Computed values

| Formula | Case | Method | Remark | log10 of the equilibrium fractional coverage by the intact molecule at 250 °C, ignoring reactions |
|---|---|---|---|---|
| a-SiO₂ (4.1 OH/nm²) | bis(cyclopentadienyl)ruthenium adsorbed, 1.45 nm² supercell, gas pressure 10 Pa | transition-state theory on rev-vdW-DF2//r²SCAN+rVV10 | not checked against measurements; one patch of a glass that a learned potential made; the slab has a lower form | -4.7 |